DFT results

Q: What does r²SCAN give for Mg on Ga's site next to O on P's site in zinc-blende GaP (F-43m) (charge -2, Cs symmetry, local vibrational mode: the 2nd highest of 4, shared by the defect's O and Mg)?
A: The change in harmonic vibrational frequency upon ¹⁸O labeling of the ¹⁶O atom of the defect is -20.4 cm^-1 and the ²⁴Mg → ²⁶Mg isotope shift of the harmonic frequency (defect Mg atom substituted) is -4.3 cm^-1.

Task: estimate the r²SCAN result for B on Ga's site next to a vacancy of Ga in wurtzite GaN (P63mc) (charge -2, C1 symmetry, local vibrational mode: the 5th highest of 5 found about its light atoms, mostly of atoms other than the defect's B, in a phonon gap) (remark: its lab check passed, but had no case like this; the defect has a further local mode, which wasn't calculated).
Answer: harmonic vibrational frequency shift on substituting ¹⁰B for the defect's ¹¹B 1.6 cm^-1 and harmonic ¹⁴N → ¹⁵N isotope shift for an N atom 1.59 Å from the defect B atom -6.6 cm^-1

Task: estimate the r²SCAN result for N on O's site in HfZrO4 (Pc) (polar orthorhombic phase, Hf and Zr in alternate (001) planes, charge +2, at a 3-fold site of O, C1 symmetry, local vibrational mode: the only one, mainly a stretch of O-N) (remark: its lab check passed, but had no case like this).
Answer: harmonic wavenumber shift Δν for ¹⁵N-for-¹⁴N substitution at the defect's nitrogen atom -17.2 cm^-1 and ¹⁶O → ¹⁸O isotope shift of the harmonic frequency for an O atom 1.40 Å from the defect N atom -24.5 cm^-1

Task: estimate the r²SCAN result for the point defect Oᵢ in GaAs (gallium arsenide) (charge -2, Td symmetry, local vibrational mode: the only one, 3-fold degenerate).
Answer: change in harmonic vibrational frequency upon ¹⁸O labeling of the ¹⁶O atom of the defect -19.9 cm^-1